Calculations on Mg2InSc3Cu6 in Immm with DFT-r2SCAN yield a mean distance from In to its 8 nearest neighbours of 2.810 Å. With DFT-r2SCAN, we obtain for Zr$_3$Co$_6$Al$_2$In in #71 a mean distance from In to its 8 nearest neighbours of 2.711 Å. With DFT-r2SCAN, we obtain for Mg$_3$Y$_6$AlIn$_2$ in #71 a mean distance from In to its 8 nearest neighbours of 3.257 Å.